| Compound | Space group | Method | Remark | Result |
|---|---|---|---|---|
| Ni₄Co | Immm, no. 71 | MEAM (force field) | - | shear modulus (Hill average) 92.62 GPa; Young's modulus (Hill average) 240.2 GPa; Poisson's ratio (Hill average) 0.297; longitudinal speed of sound in a polycrystal 6.003 km/s; transverse speed of sound in a polycrystal 3.227 km/s; elastic Debye temperature 482.8 K |
| K₄SiGeAs₄ | I222, no. 23 | MACE-MPA-0+D3(BJ) (machine-learned potential) | - | shear modulus (Hill average) 7.53 GPa; Young's modulus (Hill average) 20.89 GPa; highest zone-centre vibration of the computed cell 362.4 cm⁻¹; energy of mixing from K2SiAs2 and K2GeAs2 in the Ibam structure 1.294 meV/atom; Poisson's ratio (Hill average) 0.387; longitudinal speed of sound in a polycrystal 3.599 km/s |
| beryllium telluride | P4₂/mnm, no. 136 | GGA-PBEsol | - | shear modulus (Hill average) 23.89 GPa; Young's modulus (Hill average) 62.59 GPa; energy relative to the zinc blende structure 71.13 meV/atom; Poisson's ratio (Hill average) 0.310; longitudinal speed of sound in a polycrystal 4.213 km/s |
| Mg₄SiGeO₈ | I4̄, no. 82 | GGA-PBEsol | - | shear modulus (Hill average) 34.33 GPa; Young's modulus (Hill average) 81.69 GPa; highest zone-centre vibration of the computed cell 891.1 cm⁻¹; energy of mixing from Mg2SiO4 and Mg2GeO4 in the I-42d structure 5.513 meV/atom; Poisson's ratio (Hill average) 0.190 |
| MgNbGa2 | P4/mmm | PET-OMAD-S (machine-learned potential) | - | shear modulus (Hill average) 58.09 GPa; Young's modulus (Hill average) 145.6 GPa; elastic constant C11 135.0 GPa; elastic constant C12 72.41 GPa; elastic constant C13 71.25 GPa; elastic constant C33 198.8 GPa |
| PbCdBa | P6₃/mmc, no. 194 | PET-OMAD-S (machine-learned potential) | doubtful: it relaxed to a cell whose proportions differ from the given one's by over 8% | shear modulus (Hill average) 17.25 GPa; Young's modulus (Hill average) 42.36 GPa; elastic constant C11 70.62 GPa; elastic constant C12 18.99 GPa; elastic constant C13 20.14 GPa; elastic constant C33 20.68 GPa |
| HgGeS | P3m1, no. 156 | optB86b-vdW | - | shear modulus (Hill average) 6.37 GPa; Young's modulus (Hill average) 17.47 GPa; elastic constant C11 53.34 GPa; elastic constant C12 15.25 GPa; elastic constant C13 14.36 GPa |
| InScCaMg | F4̄3m, no. 216 | PET-OMAD-S (machine-learned potential) | - | shear modulus (Hill average) 25.17 GPa; Young's modulus (Hill average) 63.67 GPa; elastic constant C11 58.66 GPa; elastic constant C12 38.37 GPa; elastic constant C44 45.47 GPa; Poisson's ratio (Hill average) 0.265 |